| Compound | Symmetry | System | Theory | Result |
|---|---|---|---|---|
| Ag2RhTi | I4/mmm | pressure: 4.5 GPa | HSE06 hybrid DFT | density of states within about 0.2 eV of the Fermi energy 0.316 states/eV per atom; avg. Fermi velocity vF 5.050 10⁵ m/s |
| Ag2ZnPbTe4 | I-42m | at 3 GPa | DFT (PBEsol) | density of states within about 0.2 eV of the Fermi energy 0.305 states/eV per atom |
| NbPdGe | P63mc | - | optB86b-vdW | density of states within about 0.2 eV of the Fermi energy 0.703 states/eV per atom |
| NbTaGe2Si2 | C2/m | - | r2SCAN meta-GGA | density of states within about 0.2 eV of the Fermi energy 0.273 states/eV per atom; direction-averaged Drude plasma frequency 5.502 eV; (ρλ)_avg over directions 13.67 10⁻¹⁶ Ω m² |
| MgSc2Ba | Fm-3m | - | HSE06 hybrid DFT | density of states within about 0.2 eV of the Fermi energy 1.771 states/eV per atom; avg. Fermi velocity vF 2.070 10⁵ m/s |
| MnV3 | Cmmm | - | DFT-LDA | density of states within about 0.2 eV of the Fermi energy 0.969 states/eV per atom; avg. Fermi velocity vF 3.716 10⁵ m/s |
| AuRu2Y3 | P4/mmm | uniaxially strained by +3% along [100], zero transverse strain | r2SCAN meta-GGA | density of states within about 0.2 eV of the Fermi energy 0.525 states/eV per atom; strain energy Es 10.36 meV/atom; tension-positive uniaxial stress 5.175 GPa |
| Al4PdNiRu4 | Amm2 | -1% [001] uniaxial strain | HSE06 hybrid DFT | density of states within about 0.2 eV of the Fermi energy 0.682 states/eV per atom; strain energy Es 0.891 meV/atom; tension-positive uniaxial stress -2.066 GPa |
| MgLa2Al | Fm-3m | - | AM05 | density of states within about 0.2 eV of the Fermi energy 0.818 states/eV per atom; avg. Fermi velocity vF 2.965 10⁵ m/s |
| Sn2AuCu2 | P3m1 | - | r2SCAN+SOC | density of states within about 0.2 eV of the Fermi energy 0.367 states/eV per atom |
| V2TaC2 | R-3m | - | r2SCAN meta-GGA | density of states within about 0.2 eV of the Fermi energy 0.499 states/eV per atom |
| NbW2Sb | P4_2/mmc | at the lattice parameters of Ta2NbSb | DFT (PBEsol) | density of states within about 0.2 eV of the Fermi energy 0.595 states/eV per atom |
| GaRh2Ti | P4/mmm | - | HISS | density of states within about 0.2 eV of the Fermi energy 0.307 states/eV per atom; avg. Fermi velocity vF 6.754 10⁵ m/s |
| GaSn2Zr | I4/mmm | - | HSE06 hybrid DFT | density of states within about 0.2 eV of the Fermi energy 0.533 states/eV per atom; avg. Fermi velocity vF 4.948 10⁵ m/s; elastic constant C11 84.20 GPa; elastic constant C12 99.10 GPa; elastic constant C13 68.41 GPa; elastic constant C33 121.4 GPa |
| Cr2WTi | Fm-3m | - | LAK | density of states within about 0.2 eV of the Fermi energy 1.095 states/eV per atom; avg. Fermi velocity vF 3.937 10⁵ m/s |
| Al3Ni4Hf | P4/mmm | - | MS-B86bl | density of states within about 0.2 eV of the Fermi energy 0.478 states/eV per atom |
| Pt2Ag | P-3m1 | - | HSE06 hybrid DFT | density of states within about 0.2 eV of the Fermi energy 0.666 states/eV per atom; avg. Fermi velocity vF 6.553 10⁵ m/s |
| Ta | Pm-3n | - | DFT-LDA | density of states within about 0.2 eV of the Fermi energy 1.119 states/eV per atom |
| Mo2ScSi2 | P4/mbm | at the lattice parameters of ScNb2Si2 | r2SCAN meta-GGA | density of states within about 0.2 eV of the Fermi energy 0.649 states/eV per atom |
| TiVZr2Si4 | Pm | - | DFT (PBEsol) | density of states within about 0.2 eV of the Fermi energy 0.520 states/eV per atom; Hill-averaged shear modulus GH 96.04 GPa; Hill Young's modulus EH 239.2 GPa; Hill-averaged Poisson ratio 0.246; longitudinal sound velocity vl (polycrystalline) 7.366 km/s; speed of sound (shear waves, polycrystal) 4.278 km/s |
| NiWTe | P3m1 | - | r2SCAN+rVV10 | density of states within about 0.2 eV of the Fermi energy 0.731 states/eV per atom; avg. Fermi velocity vF 2.868 10⁵ m/s; Hill-averaged shear modulus GH 43.21 GPa; Hill Young's modulus EH 116.1 GPa; elastic constant C11 181.5 GPa; elastic constant C12 70.86 GPa |
| PdAuY2 | Fm-3m | - | MS2 | density of states within about 0.2 eV of the Fermi energy 0.669 states/eV per atom; avg. Fermi velocity vF 5.870 10⁵ m/s |
| W4Mo5 | P-3m1 | - | r2SCAN+SOC | density of states within about 0.2 eV of the Fermi energy 0.487 states/eV per atom |
| NiRhSr | Imma | - | SCAN | density of states within about 0.2 eV of the Fermi energy 0.765 states/eV per atom |